DFT results

[MACE-MPA-0 (machine-learned potential)] paramontroseite vanadium dioxide, ε_biax = -0.8% in the (010) plane (remark: doubtful: it relaxed to a cell whose proportions differ from the given one's by over 8%): elastic strain energy = 0.949 meV atom⁻¹, average in-plane normal stress (+ tensile, − compressive) = -1.672 GPa
[DFT-r2SCAN] CoPdNi2Si4 [Pm], ε_biax = +3% in the (001) plane (remark: doubtful): elastic strain energy = 19.89 meV atom⁻¹
[r²SCAN+D3(BJ)] ZrTeS2 [Pm], +3% biaxial strain parallel to (001), zero out-of-plane strain: elastic strain energy = 13.86 meV atom⁻¹, average in-plane normal stress (+ tensile, − compressive) = 2.816 GPa
[PET-OMat-S (machine-learned potential)] InGaZnO4 [R3m], +1.5% biaxial strain in the (11-20) plane: elastic strain energy = 3.854 meV atom⁻¹, average in-plane normal stress (+ tensile, − compressive) = 3.400 GPa